Calculated properties

crystal	space group	case	method	remark	result
Ni4CuAl5	P4/m	-	DFT-PBEsol	-	density of states within about 0.4 eV of the Fermi level 0.364 states/eV per atom
Pb2Si3Ge5	I-4m2	P substituting for Ge (site 1 of 3), 4% P	DFT-PBEsol	-	density of states within about 0.4 eV of the Fermi level 0.155 states/eV per atom
Na2FeCdAs2	P-4m2	-	DFT-PBEsol	-	density of states within about 0.4 eV of the Fermi level 0.665 states/eV per atom; spin polarisation near the Fermi level -64.23 %; largest spin moment on one atom 2.907 μB
WC-type molybdenum monocarbide	-	neutral molybdenum vacancy (VMo), 36-atom cell	SCAN	-	density of states within about 0.4 eV of the Fermi level 0.283 states/eV per atom
TaNbC<sub>2</sub>	Pmma	neutral antisite niobium on the tantalum sublattice (NbTa), 32-atom cell	AM05	-	density of states within about 0.4 eV of the Fermi level 0.419 states/eV per atom
GeSi9C2	P3m1	As substituting for Si (site 2 of 9), 11.1% As	DFT-PBEsol	-	density of states within about 0.4 eV of the Fermi level 0.217 states/eV per atom
TaWTe<sub>4</sub>	P-6m2	niobium incorporated on the tungsten sublattice (NbW), 1 in 4	rev-vdW-DF2	doubtful	density of states within about 0.4 eV of the Fermi level 0.491 states/eV per atom
ZrTiSiGe	Pm	neutral carbon in an interstitial position (C<sub>i</sub>), 32-atom cell	DFT-PBEsol	-	density of states within about 0.4 eV of the Fermi level 0.397 states/eV per atom